Calculated properties

- α-cristobalite SiO2(101) with 2.4 OSiMe3 and 2.4 OH per nm², surface C atom (bonded to 3 H and Si; 0.8 Å below the surface's top heavy atom; one of 6 alike): r²SCAN+rVV10 (remark: one of several forms of this termination) d(C–H) 1.09 Å, d(C–Si) 1.86 Å